Within r2SCAN, the recoil ejection of NH from the surface of β-Si3N4(0001) with 6.0 Cl and 6.0 NH per nm² (entire NH fragment knocked perpendicularly away from the surface, initially held by 2 N–Si bonds with its N atom 1.88 Å lower than the highest atom, lateral cell area 1.50 nm², 0 K) is found to have a mean length of its N-Si bonds to the surface (before the kick) of 1.69 Å, a N-H bond length within the group (before the kick) of 1.01 Å, a Q_Bader(group) before recoil of -1.53 e, a q_Bader of the kicked N (before the kick) of -2.01 e and a mean partial charge from Bader analysis on the silicon attached to it before momentum transfer of 3.06 e.